First-principles data

crystal; symmetry; case; method; remark; result
a-In-Ga-O (cation ratio In:Ga = 3:1); -; "O atom (bonded to 4 In; 3.95 Å from the defect) at interstitial H (charge +1; as a hydroxyl; nearest metals In at 2.6 Å, In at 2.7 Å, In at 2.8 Å, Ga at 2.9 Å and In at 3.5 Å)"; LAK on r2SCAN geometries; "such values missed their lab check; a learned potential made the glass"; ¹⁷O NMR quadrupolar coupling parameter C_Q -2.76 MHz
(10-10)-oriented AlN whose outermost Al atoms each carry one NH2 and whose outermost N atoms each carry one H; -; "Si atom (in ClH2Si; bonded to 2 H and Cl, and to 2 N of the surface) of the adsorbed product of the step N-H* + SiH2Cl2 → N-SiH2Cl* + HCl, areal coverage of 1.08 per square nanometer"; HSE06 ΔSCF on r2SCAN+rVV10 geometries; "not checked against measurements; the product may have lower forms"; Si 2p3/2 core-level shift (CLS) referenced to Si with 2 H and 2 Cl neighbors in the free SiH2Cl2 molecule -3.70 eV
gallium antimonide (GaSb); -; zinc dopant on a gallium site (Zn_Ga), [defect] = 1×10²⁰ cm⁻³, q = -1, ignoring scattering from mobile carriers; HSE06 (partly with r2SCAN force constants) + T-matrix and Boltzmann transport; "the same calculation in r2SCAN missed its lab check on dopants that give free carriers; the defect's scattering is probably a little low"; "lattice thermal conductivity at 300 K with a boundary scattering length of 20 nm 4.53 W/(m K); lattice thermal conductivity at 300 K with a boundary scattering length of 100 nm 10.6 W/(m K); lattice thermal conductivity at 300 K with a boundary scattering length of 1000 nm 22.5 W/(m K)"
t-zirconia; -; tungsten dopant on a zirconium site (W_Zr); DFT-HSE06; -; free-to-bound emission linewidth at 300 K (hole capture in charge state +1) 0.74 eV
gaseous Ni(PMe3); -; name: (trimethylphosphine)nickel; binary-encounter-Bethe (BEB) theory on Hartree-Fock orbitals with an ωB97M-V threshold; "not checked against measurements; its ionization threshold is unsure; Hartree-Fock's electronic state may differ from DFT's; a ground state's spin is unsure"; "total electron ionization cross section at 8 eV 0.843 Å²; total electron ionization cross section at 10 eV 1.39 Å²; total electron ionization cross section at 12 eV 1.83 Å²; total electron ionization cross section at 15 eV 2.86 Å²; total electron ionization cross section at 20 eV 5.57 Å²; total electron ionization cross section at 30 eV 9.96 Å²"
a-In-Ga-O (cation ratio In:Ga = 1:2); -; "Ga atom (bonded to 4 O and 1 H; to 4 O without the defect; 2.15 Å from the defect) at interstitial H (charge -1; as H on metal; nearest metals In at 1.8 Å, Ga at 2.1 Å, Ga at 3.1 Å, Ga at 3.4 Å and Ga at 3.7 Å)"; DFT-r2SCAN; "not checked against measurements; a learned potential made the glass; usually not the lowest form at this charge; without the cell's charged background, about 0.2 eV higher per unit of positive charge; with the core hole its sign may differ"; "initial-state gallium 1s core-electron binding energy minus its mean value in the film without defects 0.31 eV; initial-state Ga 1s core-level binding energy shift relative to the same atom in the defect-free structure -0.02 eV"
α-AlF3(01-12) at its fivefold-coordinated site; -; reaction Al* + 3 F* + pyridine(g) → Al vacancy + AlF3(py)(g) (py = pyridine) at a top Al atom (originally bonded to 5 F), 1.92 nm² surface cell; ωB97M-V//r2SCAN+rVV10; not checked against measurements; overall reaction energy per atom removed 3.53 eV
α-cristobalite SiO2(101) surface with a coverage of 4.9 F/nm²; -; "etch step (*O)SiF3 + H2O(g) → *OH + SiF3(OH)(g) (H2O breaking the last Si-O back bond; once the site has reacted with 2 HF), 1.63 nm² surface cell"; HSE06-D3(BJ)//r2SCAN+rVV10; not checked against measurements; "reactant adsorption energy (negative if bound) -0.50 eV; reaction energy from separated reactants to separated products 0.24 eV; overall reaction energy at the best site identified (reactants and products both separated) 0.17 eV; reaction energy before product desorption (relative to isolated reactants) -0.36 eV; desorption energy E_des of the volatile product 0.61 eV"
V_O defect in the interface region of a-SiO2 on a-InGaZnO4; -; 0.7 Å into the amorphous InGaZnO4 from interface 2, total charge +1, reaction: H in the O vacancy → the vacancy + H on a nearby anion; HISS + transition-state theory with a kT/h prefactor; "one path at one site in one model; the products have a lower arrangement; not checked against measurements"; "log10(k_rev/s⁻¹) with zero-point energy correction at 125 °C 1.9; log10(k_rev/s⁻¹) with zero-point energy correction at 400 °C 6.6"
Sn3Zr5Se; P63/mcm, hexagonal; -; DFT-r2SCAN; -; "a 8.621 Å; c-axis length 6.057 Å"
clean Ru(0001) surface; -; "reaction Hf(NMe2)4 → C8H23HfN4* + H* (by C-H scission; Hf(NMe2)4 = tetrakis(dimethylamido)hafnium) at a full inhibitor layer of trimethoxy(propyl)silane (bound by Si(nPr)(OMe)3 → SiC6H15O3* + ½ H2; 1.9 per nm²), 1.57 nm² supercell"; r2SCAN+rVV10; -; "transition-state Bader charge of the reacting Ru atom 0.05 e; transition-state Bader charge of the reacting C atom 0.31 e; transition-state Bader charge of the reacting H atom -0.10 e"
Cl-covered Si0.5Ge0.5(100)(2×1) (two Cl per dimer, one on each atom); -; one impact of a neutral 25 eV Ar atom, incident along the normal, aimed at a point 0.1 Å from the middle of the widest gap between the top atoms, on a line that passes 1.85 Å from Ge 1.2 Å below the top and 0.23 Å from Ge 2.5 Å below the top, slab at 0 K; r2SCAN molecular dynamics; one trajectory, not a mean; "E_kin of the remaining atoms at the final time step (397 fs) 3.26 eV; increase in potential energy at the end of the 397 fs run 10.55 eV; energy dissipated by the damping representing the surrounding solid by the end of the 397 fs run 8.69 eV"
gas-phase ion-pair formation e⁻ + SiMe2(nBu) → SiMe2⁻ + nBu⁺ (rearranged) + e⁻; -; -; B2GP-PLYP-D3(BJ)//ωB97X-D3(BJ); not checked against measurements; thermochemical threshold Eth(0 K) 9.19 eV
interstitial Mo in amorphous TiN; -; inserted into the largest voids, then relaxed, average over sites; PBEsol on r2SCAN geometries; "not checked against measurements; a learned potential made the glass; the glass settled further at some sites"; formation energy in the Mo-rich limit (bulk Mo reference) 0.52 eV
amorphous In-Ga oxide (In:Ga = 1:1); -; "O atom (bonded to 3 In; 1.68 Å from the defect) at interstitial H (charge -1; as a hydroxyl; nearest metals Ga at 2.3 Å, In at 2.5 Å, In at 2.8 Å, In at 3.1 Å and In at 3.4 Å)"; DFT-r2SCAN; "such values missed their lab check; a learned potential made the glass; metals trap two of the electrons, and in HSE06 such forms are almost never as stable as charge +1; includes a lasting rearrangement of the glass"; "¹⁷O NMR quadrupolar coupling parameter C_Q 3.26 MHz; asymmetry parameter of the nuclear quadrupole interaction 0.19"
o-Hf0.5Zr0.5O2(100) on a-SiO2; -; "Si atom (bonded to 4 O at 1.61 to 1.74 Å and 1 H at 1.62 Å; bonded to the added H; 0.5 Å into the amorphous SiO2 from the interface) at interstitial H (charge -1; 0.4 Å into the amorphous SiO2 from the interface) in a stack"; DFT-HSE06; "one small model of the interface; the alloy is an ordered stand-in"; q_Si (IAO, ground state) 1.58 e
gas-phase reaction AlCl(OH)2 → Al(OH)2 + Cl; -; -; PBE0-D3(BJ); -; "Al-Cl bond distance to the departing ligand in the reactant complex 2.081 Å; summed Wiberg-Mayer bond order to the departing ligand 0.94; reciprocal of the compliance constant of the bond that breaks 270 N/m; net Bader charge on the leaving group in the reactant -0.82 e; De to unrelaxed fragments 491 kJ mol⁻¹"
CH3CH2CH2CH3 adsorbed on Si-terminated ZrSi2(021) (axes c < a < b); -; -; detailed balance with unit sticking on r2SCAN+rVV10//rev-vdW-DF2; the same calculation in rev-vdW-DF2 missed its lab check on binding energies; "log10(k_des/s⁻¹) at 200 °C 12.0; log10(k_des/s⁻¹) at 300 °C 12.5; log10(k_des/s⁻¹) at 400 °C 12.8"
4H-SiC; P63mc; Rh on Si's site, 4H polytype, hexagonal (h) Si site, charge +1, no free-carrier scattering, averaged over directions; r2SCAN + T-matrix and Boltzmann transport; "this method missed its lab check on dopants that give free carriers; the defect's scattering is probably a little low"; "defect concentration for a 10% reduction in lattice thermal conductivity at 300 K 1.5e+18 cm⁻³; defect concentration for a 50% reduction in lattice thermal conductivity at 300 K 5.3e+19 cm⁻³"
InGaZnO4 (amorphous, low density, 4.75 g/cm³); -; "O atom (bonded to 1 In, 1 Ga and 1 Zn; to 2 In and 1 Zn without the defect; 3.87 Å from the defect) at interstitial H (charge -1; as a hydroxyl; nearest metals Ga at 2.5 Å, Zn at 2.5 Å, Ga at 2.9 Å, Zn at 2.9 Å and Zn at 3.2 Å)"; DFT-r2SCAN; "such values missed their lab check; a learned potential made the glass; metals trap two of the electrons, and in HSE06 such forms are almost never as stable as charge +1; includes a lasting rearrangement of the glass"; "¹⁷O NMR quadrupolar coupling parameter C_Q 5.18 MHz; asymmetry parameter of the nuclear quadrupole interaction 0.29"
O vacancy with 2 added F atoms near the amorphous HfO2/amorphous InGa3Zn2O8 interface; -; in the amorphous InGa3Zn2O8, 0.7 Å away from interface 1; DFT-r2SCAN; "one site in one model; not checked against measurements"; passivation energy gain relative to 2 free F atoms (positive = bound), for charge 0 both with and without the added atoms 9.47 eV
the gas-phase reaction CH3CH(CH3)NC(CH3)NC(CH3)CH3 → CH3C(CH3)NC(CH3)NH + CH3CHCH2; -; -; r2SCAN-D4//PBE0-D3(BJ); not checked against measurements; ΔH_rxn at 298 K 84.3 kJ mol⁻¹
(010)-oriented YF3 surface; -; reaction Y* + F* + HCl(g) → YCl* + HF(g) at a top Y atom (originally bonded to 8 F), 1.66 nm² surface cell; ωB97M-V//r2SCAN+rVV10; not checked against measurements; reaction energy of ligand uptake 0.08 eV
a-Ga-Zn-O (cation ratio Ga:Zn = 1:1); -; "O atom (bonded to 1 Ga and 3 Zn; 3.44 Å from the defect) at interstitial H (charge -1; as a hydroxyl; nearest metals Ga at 2.2 Å, Ga at 2.4 Å, Zn at 2.4 Å, Zn at 2.6 Å and Zn at 2.7 Å)"; HSE06 on r2SCAN geometries; "such values missed their lab check; a learned potential made the glass; metals trap two of the electrons, and in HSE06 such forms are almost never as stable as charge +1; includes a lasting rearrangement of the glass; the sign means little, as η is near 1"; ¹⁷O NMR quadrupolar coupling parameter C_Q 2.32 MHz
NH adlayer on the Cu(111) surface; -; surface cell area 0.9 nm²; rev-vdW-DF2; "at best metastable in rev-vdW-DF2; lies above a mixture of thinner and denser layers in rev-vdW-DF2; may be far too high, as forms that rebuild the surface were set aside"; "work function Φ at 12.2 nm⁻² 3.17 eV; mean net charge per adsorbate from Bader analysis, coverage 12.2 per nm² -0.63 e"
P4mm PbTiO3(001) ferroelectric capacitor with RuO2-terminated SrRuO3(001) top and bottom electrodes in short circuit; -; tFE = 21 cation layers, PbO-terminated, cubic perovskite SrRuO3 strained to the FE lattice, sharp interfaces, single domain; PBEsol on r2SCAN+rVV10 geometries; "the same calculation in HSE06 missed its lab check; carriers spilled into the film in r2SCAN+rVV10, so barriers and fields reflect a pinned band edge, not the interface"; "electron barrier height for polarization directed away from the interface 1.05 eV; electron injection barrier at the electrode to which the polarization points -0.17 eV; EF − EV at the interface that the polarisation points away from 0.60 eV; p-type SBH (polarization into the interface) 1.83 eV"
V_O in an amorphous-HfO2 stack between TiN(001) electrodes; -; N = 8.6×10¹³ cm⁻², 2.2 Å from the electrode's outermost plane at interface 2, site with 3 Hf and 1 Ti bonds; LAK; "one site in one model; the defect moves or rebonds away from this site; not checked against measurements"; "ΔEf at the gate-electrode Fermi level, O2 molecules as reference 5.42 eV; O scavenging energy with the electrode interior taking up this site's O interstitially (negative = energy gain) 7.33 eV; scavenging energy for moving this site's O into an existing N vacancy in the electrode (negative = favourable) 0.91 eV; energy to move O from this site to the nearer interface (negative if favorable) 0.48 eV"
gas-phase reaction Ru(triaz)3 → Ru(triaz)2 + triaz; -; triaz: 1,3-diisopropyltriazenido; a collision-limit estimate on ωB97M-V//PBE0-D3(BJ); not checked against measurements; "log10(k∞,max/s⁻¹) at 200 °C -11.2; log10(k∞,max/s⁻¹) at 300 °C -5.2; log10(k∞,max/s⁻¹) at 400 °C -1.0"
clean α-Al2O3(0001) surface; -; "etch step *Al + *OH + HBr(g) → *Al-Br + H2O(g) (HBr turning OH into H2O; once the site has reacted with 1 HBr), 1.37 nm² surface cell"; HSE06-D3(BJ)//r2SCAN+rVV10; -; vacuum-referenced energy of the slab's lowest unoccupied state after reaction and desorption of any volatile product -2.53 eV
substrate-free ultrathin HfO2 film (polar orthorhombic Pmn21 parent phase, (011) orientation, 5 cation layers); -; indexed on a 3.4 × 5.1 × 3.8 Å cell, with 4 H2O taken up on each face per 43 Å² cell, faces named by its polarization as cut; LDA on r2SCAN+rVV10 geometries; "the same calculation in r2SCAN+rVV10 missed its lab check; the film left that phase as it relaxed, and what it became depends on the search; rough, as the bare film leaves this phase"; E_ads per H2O on the clean slab (negative if exothermic) -1.472 eV
formation of the Cl⁺ fragment ion from gaseous AlCl2(OCH2CF3)⁺ by neutral loss of AlCl(OCH2CF3); -; -; ωB97M-V//ωB97X-D3(BJ); not checked against measurements; energy of dissociation at 0 K 7.67 eV
stack of monoclinic ZrO2(010) between TiN(001) electrodes with 5.5 more O per nm²; -; interface-1; DFT-r2SCAN; "one small model of the interface; the same calculation in HSE06 failed its lab check"; metal–dielectric conduction band offset (CBO) relative to EF 1.39 eV